{"formula": "Ti3Po2O10", "sg": "P-1", "xc": "HSE", "remark": "without LO-TO splitting", "maximum zone-center phonon frequency (no LO-TO splitting) [1/cm]": 819}
{"formula": "TiSi39C40", "sg": "Pm", "case": "start: r²SCAN, carriers: holes", "xc": "G₀W₀@r2SCAN, with spin-orbit coupling where it matters, averaged at 300 K, over all directions", "G₀W₀ mean hole effective mass mh* [m_e]": 1.67}
{"formula": "PtPd2(1 0 1)", "sg": "Pnma", "xc": "r2SCAN+rVV10", "surface energy [J m⁻²]": 2.11}
{"formula": "CaFeH3", "sg": "Pm-3m", "xc": "r²SCAN", "maximum magnetic moment on an individual atom [Bohr magnetons]": 0.91, "net magnetization [T]": 0.27, "absolute spin polarisation at the Fermi level [%]": 75, "energetic preference for ferromagnetism over the lowest-lying alternative ordering [meV per magnetic atom]": 128}
{"formula": "TiYN2", "sg": "R-3m", "xc": "r2SCAN, from the optical spectrum", "free-carrier plasma energy [eV]": 5.32}
{"formula": "Be3NiMoTa", "sg": "R3m", "xc": "r²SCAN", "ρ_calc [g/cm3]": 8.98, "decomposition energy (negative if stable) [meV atom⁻¹]": 71, "energy of cohesion [eV atom⁻¹]": 5.24, "D(EF) [per eV per atom]": 0.61}
{"formula": "Bi2GaBa2P2", "sg": "Cccm", "xc": "r2SCAN, from the optical spectrum", "free-carrier plasma energy [eV]": 4.70}
{"formula": "FeMnTi2", "sg": "Fm-3m", "xc": "r²SCAN", "cell volume per atom [Å³ per atom]": 14.1}
{"formula": "InBeAsTe(11-26)", "sg": "R3m", "xc": "r2SCAN+rVV10", "remark": "perhaps lowered by a distortion", "surface energy [J m⁻²]": 0.71}
{"formula": "CuAgO", "sg": "Cmme", "xc": "r2SCAN+U", "cell volume per atom [Å³ per atom]": 15.1}
{"formula": "K2LiAsO4", "sg": "P21", "xc": "r²SCAN", "elastic shear modulus [GPa]": 13, "modulus of elasticity [GPa]": 35}
{"formula": "MoTiC2(1 0 0)", "sg": "I41/amd", "xc": "GGA-PBEsol", "surface energy [J m⁻²]": 1.58}
{"formula": "ZnSb2", "sg": "I-42d", "xc": "r2SCAN+rVV10", "incompressibility [GPa]": 44}
{"formula": "AlLiGe2P4", "sg": "I-4", "xc": "HSE", "cell volume per atom [Å³ per atom]": 20.1}
{"formula": "HfRhBi", "sg": "P63mc", "xc": "r2SCAN, with independent particles", "film k at 365 nm": 3.00, "film RI at 365 nm": 3.05}
{"formula": "C2H4B7N7", "sg": "Pm", "xc": "r2SCAN+rVV10", "magnetization M [μB per atom]": 0.00}
{"formula": "Ra3Ac(BO3)3", "sg": "R-3", "xc": "HSE", "calculated Eg (direct) [eV]": 5.43, "calculated SOC-corrected band gap [eV]": 5.37}
{"formula": "Sn2Rb2Te3", "sg": "I213", "xc": "r²SCAN", "incompressibility [GPa]": 7}
{"formula": "GaLuRbCsO4", "sg": "I-4", "xc": "r2SCANh", "calculated Eg (direct) [eV]": 4.64, "ρ_calc [g/cm3]": 5.65, "decomposition energy (negative if stable) [meV atom⁻¹]": 55}
{"formula": "SiB2O5", "sg": "C2", "xc": "HSE", "calculated Eg (direct) [eV]": 8.37, "ρ_calc [g/cm3]": 2.78, "decomposition energy (negative if stable) [meV atom⁻¹]": 75}
{"formula": "iron dioxide (FeO2)", "sg": "P42/mnm", "xc": "r2SCAN+U", "formation energy per atom [eV atom⁻¹]": -1.27}
{"formula": "Mg2CaP2", "sg": "P63/mmc", "xc": "r²SCAN", "formation energy per atom [eV atom⁻¹]": -1.09}
{"formula": "ZnGeCl4", "sg": "P21/c", "xc": "HSE", "formation energy per atom [eV atom⁻¹]": -1.04}
{"formula": "magnesium aluminum oxide (MgAl2O4)", "sg": "Imma", "xc": "r2SCANh", "magnetization M [μB per atom]": 0.00}
{"formula": "CrGeO3", "sg": "P-31m", "xc": "r²SCAN", "formation energy per atom [eV atom⁻¹]": -2.01}
{"formula": "Mn6Al5Si6", "sg": "I4/mmm", "xc": "r2SCAN+rVV10", "maximum magnetic moment on an individual atom [Bohr magnetons]": 1.08, "net magnetization [T]": 0.05, "absolute spin polarisation at the Fermi level [%]": 73, "energetic preference for ferromagnetism over the lowest-lying alternative ordering [meV per magnetic atom]": 12}
{"formula": "Bi2Sr5O2", "sg": "P4/mmm", "xc": "r2SCAN+rVV10", "formation energy per atom [eV atom⁻¹]": -1.97}
{"formula": "Sn5Hf3S12", "sg": "P-1", "xc": "r2SCAN+rVV10", "ρ_calc [g/cm3]": 5.67, "decomposition energy (negative if stable) [meV atom⁻¹]": 105, "energy of cohesion [eV atom⁻¹]": 4.72}
{"formula": "CsAcS2", "sg": "R-3m", "case": "(10-11) surface", "xc": "r2SCAN+rVV10", "surface energy [J m⁻²]": 0.62}
{"formula": "gallium vanadate (GaVO4)", "sg": "P212121", "xc": "r2SCAN, of the electrons alone, at long wavelengths", "birefringence magnitude": 0.080, "real part of the refractive index": 1.741}
{"formula": "BiSnSb", "sg": "P4/nmm", "xc": "r2SCAN+rVV10", "calculated bandgap [eV]": 0.00}
{"formula": "OsOBr2", "sg": "Immm", "xc": "r2SCAN+rVV10", "incompressibility [GPa]": 56}